Computed values

BaSrHf2O6 (P4/mmm), P4/mmm order with 33% unlike pairs by HSE06@PBE → calculated bandgap 5.44 eV
BaGeCO (P3m1) by HSE06 → calculated bandgap 1.37 eV
Ge2Al2S5 (P-3m1) by LDA → calculated bandgap 0.00 eV
HfSiC2 (R3m), at 9 GPa by HSE06@PBE → calculated bandgap 2.05 eV
AgCrP2Se6, 2D slab, +3.6% uniaxial strain in its plane, at right angles to a shortest lattice vector, other dimensions held by HSE06 → calculated bandgap 1.77 eV
Li3SeS2 (P4/mmm), at 5 GPa by PBE → calculated bandgap 0.00 eV
CoRu (P6_3/mmc) by BLYP → calculated bandgap 0.00 eV
Al4AsP3 (P-43m) by HSEsol → calculated bandgap 1.89 eV